{"formula": "reaction SiH2(OH2)⁺(g) → SiH(OH2)(g) + H⁺(g)", "xc": "ωB97M-V//ωB97X-D3(BJ)", "remark": "not checked against measurements", "dissociation energy D_0 [eV]": 9.39}
{"formula": "Si3Cl8⁻(g) → SiCl3SiCl2SiCl2⁻(g) + Cl(g)", "case": "parent molecule: octachlorotrisilane", "xc": "ωB97M-V//ωB97X-D3(BJ)", "remark": "not checked against measurements", "dissociation energy D_0 [eV]": 2.82}
{"formula": "gas-phase dissociation AlMe2Et⁻ → AlMe2⁻ + C2H5", "xc": "ωB97M-V//ωB97X-D3(BJ)", "remark": "not checked against measurements; the ion is at best metastable", "dissociation energy D_0 [eV]": 2.27}
{"formula": "the gas-phase dissociation VF3⁺ → VF2 + F⁺", "xc": "ωB97M-V//ωB97X-D3(BJ)", "remark": "not checked against measurements", "dissociation energy D_0 [eV]": 12.35}
{"formula": "gas-phase dissociation SeEtF⁻ → SeF + C2H5⁻", "xc": "ωB97M-V//ωB97X-D3(BJ)", "remark": "not checked against measurements", "dissociation energy D_0 [eV]": 3.76}
{"formula": "the gas-phase dissociation SeCl(OiPr)⁻ → SeCl + OiPr⁻", "xc": "ωB97M-V//ωB97X-D3(BJ)", "remark": "not checked against measurements", "dissociation energy D_0 [eV]": 2.32}
{"formula": "gas-phase dissociation Rh(C5Me5)(C2H4)⁺ → Rh(C5Me5)⁺ + C2H4", "xc": "ωB97M-V//ωB97X-D3(BJ)", "remark": "not checked against measurements", "dissociation energy D_0 [eV]": 1.58}
{"formula": "dissociation of gas-phase AsF2Cl⁺ into AsF2⁺ and Cl", "xc": "ωB97M-V//ωB97X-D3(BJ)", "remark": "not checked against measurements", "dissociation energy D_0 [eV]": 1.04}
{"formula": "gas-phase dissociation Ta(OMe)4⁻ → Ta(OMe)3⁻ + OCH3", "xc": "ωB97M-V//ωB97X-D3(BJ)", "remark": "not checked against measurements", "dissociation energy D_0 [eV]": 4.89}
{"formula": "reaction Ru(C2H4)(CO)4⁺(g) → Ru(CO)4⁺(g) + C2H4(g)", "xc": "ωB97M-V//ωB97X-D3(BJ)", "remark": "not checked against measurements; far from the other functionals", "dissociation energy D_0 [eV]": 1.02}
{"formula": "gas-phase dissociation GaMe(nBu)⁻ → Ga(nBu) + CH3⁻", "xc": "ωB97M-V//ωB97X-D3(BJ)", "remark": "not checked against measurements", "dissociation energy D_0 [eV]": 2.44}
{"formula": "the gas-phase dissociation AlCl2(SH)⁻ → AlCl2⁻ + SH", "xc": "ωB97M-V//ωB97X-D3(BJ)", "remark": "not checked against measurements", "dissociation energy D_0 [eV]": 2.64}
{"formula": "gas-phase dissociation SiH(NHMe)⁻ → SiH + NHMe⁻", "xc": "ωB97M-V//ωB97X-D3(BJ)", "remark": "not checked against measurements; more diffuse functions might bind the anion more; the ion is at best metastable", "dissociation energy D_0 [eV]": 3.85}
{"formula": "gas-phase dissociation GeEt2Cl2⁻ → GeEtCl2 + C2H5⁻", "xc": "ωB97M-V//ωB97X-D3(BJ)", "remark": "not checked against measurements", "dissociation energy D_0 [eV]": 4.12}
{"formula": "gas-phase dissociation MoCl(OEt)⁺ → Mo(OEt) + Cl⁺", "xc": "ωB97M-V//ωB97X-D3(BJ)", "remark": "not checked against measurements", "dissociation energy D_0 [eV]": 10.01}
{"formula": "gas-phase dissociation HfCl3(acac)⁺ → HfCl3⁺ + acac", "case": "acac: acetylacetonato", "xc": "ωB97M-V//ωB97X-D3(BJ)", "remark": "not checked against measurements", "dissociation energy D_0 [eV]": 4.19}
{"formula": "gas-phase dissociation GeCl3(OiPr)⁺ → GeCl3⁺ + OiPr", "xc": "ωB97M-V//ωB97X-D3(BJ)", "remark": "not checked against measurements; the ion is at best metastable", "dissociation energy D_0 [eV]": 2.32}
{"formula": "gas-phase dissociation RhCp(CO)⁺ → RhCp + CO⁺", "xc": "ωB97M-V//ωB97X-D3(BJ)", "remark": "not checked against measurements", "dissociation energy D_0 [eV]": 9.17}
{"formula": "gas-phase dissociation Ta(NtBu)Br3⁻ → Ta(NtBu)Br2 + Br⁻", "xc": "ωB97M-V//ωB97X-D3(BJ)", "remark": "not checked against measurements", "dissociation energy D_0 [eV]": 2.39}
{"formula": "dissociation of gas-phase MoI2⁺ into MoI⁺ and I", "xc": "ωB97M-V//ωB97X-D3(BJ)", "remark": "not checked against measurements; includes a large, rough spin-orbit shift", "dissociation energy D_0 [eV]": 1.99}
{"formula": "the gas-phase dissociation YFCl2⁻ → YCl2 + F⁻", "xc": "ωB97M-V//ωB97X-D3(BJ)", "remark": "not checked against measurements", "dissociation energy D_0 [eV]": 4.75}
{"formula": "RuCl2Br⁻(g) → RuClBr(g) + Cl⁻(g)", "xc": "ωB97M-V//ωB97X-D3(BJ)", "remark": "not checked against measurements", "dissociation energy D_0 [eV]": 2.65}
{"formula": "gas-phase dissociation SiMe2(NMe2)⁺ → SiMe2 + NMe2⁺", "xc": "ωB97M-V//ωB97X-D3(BJ)", "remark": "not checked against measurements; a ground state's spin is unsure; the ion is taken intact, though it has a lower isomer", "dissociation energy D_0 [eV]": 6.28}
{"formula": "gas-phase dissociation CpH⁺ → Cp⁺ + H", "case": "parent molecule: cyclopentadiene", "xc": "ωB97M-V//ωB97X-D3(BJ)", "remark": "not checked against measurements", "dissociation energy D_0 [eV]": 3.46}
{"formula": "gas-phase dissociation TeHPh⁺ → TeH⁺ + Ph", "xc": "ωB97M-V//ωB97X-D3(BJ)", "remark": "not checked against measurements", "dissociation energy D_0 [eV]": 3.82}
{"formula": "reaction TeCl3⁺(g) → TeCl2(g) + Cl⁺(g)", "xc": "ωB97M-V//ωB97X-D3(BJ)", "remark": "not checked against measurements", "dissociation energy D_0 [eV]": 6.75}
{"formula": "NCO⁻ + B(NCO)2 fragmentation channel of gas-phase B(NCO)3⁻", "xc": "ωB97M-V//ωB97X-D3(BJ)", "remark": "not checked against measurements", "dissociation energy D_0 [eV]": 2.72}
{"formula": "the gas-phase dissociation PtOF⁺ → PtF + O⁺", "xc": "ωB97M-V//ωB97X-D3(BJ)", "remark": "not checked against measurements", "dissociation energy D_0 [eV]": 6.88}
{"formula": "gas-phase dissociation InH2(OEt)⁺ → InH(OEt) + H⁺", "xc": "ωB97M-V//ωB97X-D3(BJ)", "remark": "not checked against measurements", "dissociation energy D_0 [eV]": 7.83}
{"formula": "gas-phase dissociation WO(OMe)⁻ → W(OMe)⁻ + O", "xc": "ωB97M-V//ωB97X-D3(BJ)", "remark": "not checked against measurements; a ground state's spin is unsure", "dissociation energy D_0 [eV]": 8.24}
{"formula": "gas-phase dissociation CNMe⁺ → CH2NC + H⁺", "case": "parent molecule: methyl isocyanide", "xc": "ωB97M-V//ωB97X-D3(BJ)", "remark": "not checked against measurements", "dissociation energy D_0 [eV]": 6.05}
{"formula": "gas-phase dissociation GeMe2Br2⁻ → GeMe2Br⁻ + Br", "xc": "ωB97M-V//ωB97X-D3(BJ)", "remark": "not checked against measurements", "dissociation energy D_0 [eV]": 2.36}